- Eu$_{2}$MgH$_{6}$ (P-3m1, no. 164): HSEsol magnetization M 1.56 μB/atom
- NiPt3Si8 (Pm-3m): LAK (remark: doubtful) refractive index at a wavelength of 589 nm 3.175, extinction coefficient k at 589 nm 1.332
- PdAu$_{2}$Fe$_{4}$ (Cmmm, no. 65): PBEsol+DMFT largest paramagnetic-state d-shell local moment at long times 2.364 μB, largest equal-time local magnetic moment of any d shell 2.654 μB
- Ca$_{3}$Nb$_{2}$O$_{8}$ (R-3m, no. 166): PBEsol formation enthalpy -2.96 eV per atom
- Cd$_{5}$HgSSe$_{5}$ (R3, no. 146): r²SCAN electron effective mass m* 0.08 m_e
- RhPd$_{3}$ (Pmmn, no. 59): PET-OMat-S (machine-learned potential) cell volume per atom 15.1 Å³ per atom
- EuAgTeF (P4/nmm, no. 129): HSE06 theoretical VBM–CBM gap 1.89 eV
- Nb2MoCo (P4/mmm): TPSS magnetization M 0.31 μB/atom